Calculated properties

Bi1 F5 Sn1 (Cm, no. 8) was studied in r2SCAN, where its bandgap (r2SCAN, SOC not included) equals 3.71 eV.
Within r2SCAN, YMg2Si2 (P4/mmm) is found to have an interband part of Im ε(ω) at a photon energy of 3 eV of 17 and an interband part of Im ε(ω) at a photon energy of 5 eV of 9.0.
Ca8 Ir1 Mg2 (C2/m, no. 12) was studied in r2SCAN, where its formation energy equals -0.1 eV per atom.
Within r2SCAN, As2 Cu1 Y1 (P4/nmm, no. 129) is found to have a mean atoms-in-molecules (AIM) charge on Y of 1.76 e, a mean atoms-in-molecules (AIM) charge on Cu of 0.11 e and a mean atoms-in-molecules (AIM) charge on As of -0.93 e.
Within r2SCAN, BaCaPd2 (R-3m) is found to have a Ba 5p orbital occupancy per atom of 6.0, a band center ε_5p − E_F of occupied Ba states of -13.63 eV, a Pd 4d orbital occupancy per atom of 9.7 and a band center ε_4d − E_F of occupied Pd states of -2.39 eV.
Within r2SCAN, MgZr3N (Cmcm) is found to have an interband part of Im ε(ω) at a photon energy of 0.5 eV of 40, an interband part of Im ε(ω) at a photon energy of 0.75 eV of 30, an interband part of Im ε(ω) at a photon energy of 1 eV of 26, an interband part of Im ε(ω) at a photon energy of 1.25 eV of 25, an interband part of Im ε(ω) at a photon energy of 1.5 eV of 26 and an interband part of Im ε(ω) at a photon energy of 2 eV of 21.
Within r2SCAN, Sc3 Ti4 (P6_3/m, no. 176) is found to have an avg. Bader vol. (Sc) of 14.6 Å^3 and an avg. Bader vol. (Ti) of 24.7 Å^3.
Within r2SCAN+rVV10, Au1 Mg1 Rb1 Te2 (Cmme, no. 67) is found to have a volume per atom of 33 Å³/atom.
Ir19 La5 P12 (P-62m, no. 189) was studied in r2SCAN, where its ω_p equals 1.03 eV, its root mean square (RMS) electron velocity on the Fermi surface equals 1.33 ×10⁵ m/s, its product of electrical resistivity ρ and carrier mean free path λ equals 66.9 ×10⁻¹⁶ Ω m², its lowest Drude plasma frequency equals 0.69 eV, its maximum plasma frequency equals 1.49 eV and its ρλ product along the best axis equals 32.7 ×10⁻¹⁶ Ω m².
Within r2SCAN+rVV10, Na3 Pa1 Te6 Th2 (C2/m, no. 12) is found to have a Te 5s orbital occupancy per atom of 1.7, a band center ε_5s − E_F of occupied Te states of -11.72 eV, a Te 5p orbital occupancy per atom of 4.6 and a band center ε_5p − E_F of occupied Te states of -3.37 eV.
Within r2SCAN, Ag15 Pt1 (P-6m2, no. 187) is found to have an interband part of Im ε(ω) at a photon energy of 3 eV of 2.8 and an interband part of Im ε(ω) at a photon energy of 5 eV of 3.9.
Within r2SCAN, ThSiS (I4/mmm) is found to have an interband part of Im ε(ω) at a photon energy of 0.5 eV of 31, an interband part of Im ε(ω) at a photon energy of 0.75 eV of 4.8, an interband part of Im ε(ω) at a photon energy of 1 eV of 2.7, an interband part of Im ε(ω) at a photon energy of 1.25 eV of 6.3, an interband part of Im ε(ω) at a photon energy of 1.5 eV of 6.6 and an interband part of Im ε(ω) at a photon energy of 2 eV of 9.0.
MoO2 (Fm-3m) was studied in r2SCAN+U, where its μ_Mo equals 1.32 μ_B.
Ag2Be2F7 (C2/m) was studied in r2SCAN, where its nearest-neighbour bond length d(Be–F) equals 1.54 Å and its nearest-neighbour bond length d(Ag–F) equals 2.21 Å.
Within r2SCAN, Pd1 Rh3 Sn4 Sr2 (P-4m2, no. 115) is found to have a bare Drude plasma energy of 4.07 eV, a minimum principal-axis bare plasma energy ħω_p,min of 2.68 eV, a lowest bulk plasmon energy of 11.62 eV, a plasmonic quality factor −ε_1/ε_2 at 633 nm of 0.68, a percentage of solar radiation absorbed by an opaque slab of 36 % and a luminous transmittance T_lum for a 10 nm thin film of 43 %.
Ir2 Ta1 (Cmmm, no. 65) was studied in r2SCAN, where its DOS at E_F equals 0.42 per eV per atom.
Ti2Se3S (Pm) was studied in r2SCAN+rVV10, where its reflectivity for light of wavelength 450 nm equals 28 %, its reflectivity for light of wavelength 550 nm equals 36 %, its reflectivity for light of wavelength 633 nm equals 50 % and its reflectivity for light of wavelength 650 nm equals 51 %.
Within r2SCAN, MgIrF6 (P312) is found to have a bulk modulus K of 71 GPa.
Within r2SCAN, Ba3 Ge4 Zn2 (C2/m, no. 12) is found to have an avg. Bader vol. (Ba) of 28.7 Å^3, an avg. Bader vol. (Zn) of 21.0 Å^3 and an avg. Bader vol. (Ge) of 29.8 Å^3.
Br6 Pu1 Th1 (R-3, no. 148) was studied in r2SCAN+U, where its μ_Th equals 0.07 μ_B and its μ_Pu equals 5.54 μ_B.
Within r2SCAN, the Mössbauer hyperfine parameters of 121Sb in Au1 Pd3 Sb8 (R-3, no. 148) is found to have a mean IS (vs. InSb) of -1.31 mm/s.
Ag3 Ga2 Zn3 (C2/m, no. 12) was studied in r2SCAN, where its reflectivity for light of wavelength 450 nm equals 77 %, its reflectivity for light of wavelength 550 nm equals 75 %, its reflectivity for light of wavelength 633 nm equals 75 % and its reflectivity for light of wavelength 650 nm equals 76 %.
Cl6 Na1 Ru1 Tl1 (C2, no. 5) was studied in r2SCAN+rVV10 shifted to the HSE06 gap, where its RI (long-wavelength limit) equals 2.14, its high-frequency dielectric constant equals 4.58, its 589 nm refractive index equals 2.31, its double refraction at long wavelengths equals 0.096, its 589 nm birefringence equals 0.257 and its direct-transition absorption onset at α = 1 × 10⁴ cm⁻¹ equals 1.64 eV.
La2 Sn1 Te1 (R-3m, no. 166) was studied in r2SCAN+rVV10, where its lightness in the CIE L*a*b* color space equals 67, its a* coordinate in CIELAB color space equals 0.00, its b* (CIELAB color) equals 1 and its CIELAB chroma C* equals 1.